{"formula": "regular Ge-Si bond near the interface of SiO2 on Ge(001)", "case": "0.2 Å from interface 2 in a-SiO2, coordinated by 2 Ge, 1 O and 1 Si", "xc": "DFT-HSE06", "remark": "one site in one model; shallow levels aren't counted; a lower state of another sort isn't counted", "equilibrium charge state for any Fermi level position in the Ge gap [e]": 0.00}
{"formula": "InAlP2", "sg": "P-4m2", "case": "Co on In's site", "xc": "r²SCAN with HSE06 band edges", "remark": "less sure for a partly filled d or f shell; this method missed its lab check", "donor level (+/0) above Ev [eV]": 0.15, "donor level (+/0) below Ec [eV]": 2.12, "acceptor level (0/-) above Ev [eV]": 0.60, "acceptor level (0/-) below Ec [eV]": 1.67}
{"formula": "zinc-blende SiGe", "case": "fluorine interstitial defect neighboring an oxygen interstitial defect (F_{i}–O_{i}), an ordered alloy, charge +1, Cs symmetry, local vibrational mode: the 3rd highest of 5, mainly a stretch of Ge-O", "xc": "HSE06 at r²SCAN's lattice", "vibrational wavenumber in the harmonic approximation using a cell with 64 sites and a single k point [cm-1]": 582}
{"formula": "reaction Zr(MeCp)2* → Zr(cyclo[C(CH2)CHCHCHCH])(MeCp)* + H* on Si-terminated ZrSi2(021) (axes c < a < b)", "xc": "rev-vdW-DF2", "TS C···H distance (bond cleavage) [Å]": 1.70, "magnitude of the imaginary frequency at the transition state in the rigid-slab approximation [cm-1]": 728, "net atomic Bader charges summed over the adsorbate in the transition state [e]": -0.10, "zero-point energy correction to the forward activation energy [eV]": -0.20}